First-principles data

[r2SCAN] Nd2SiO5 (P21/c): root-mean-square displacement of oxygen atoms along a at 298 K = 0.085 Å, rms displacement of O along the b axis at 298 K = 0.090 Å, u_rms,∥c(O, 298 K) = 0.084 Å
[r²SCAN+rVV10] 1T-titanium ditelluride: u_rms,∥c(Ti, 298 K) = 0.098 Å, root mean square atomic displacement (Ti, ⊥ c, 298 K) = 0.096 Å, u_rms,∥c(Te, 298 K) = 0.090 Å, root mean square atomic displacement (Te, ⊥ c, 298 K) = 0.085 Å
[r²SCAN+rVV10] InAl2As3 (Cc): root-mean-square displacement of arsenic atoms along a at 298 K = 0.090 Å, rms displacement of As along the b axis at 298 K = 0.090 Å, u_rms,∥c(As, 298 K) = 0.093 Å
[r²SCAN+U] WScCa2O6 (P21/c, #14): root-mean-square displacement of tungsten atoms along a at 298 K = 0.053 Å, rms displacement of W along the b axis at 298 K = 0.053 Å, u_rms,∥c(W, 298 K) = 0.052 Å, root-mean-square displacement of oxygen atoms along a at 298 K = 0.081 Å, rms displacement of O along the b axis at 298 K = 0.083 Å, u_rms,∥c(O, 298 K) = 0.083 Å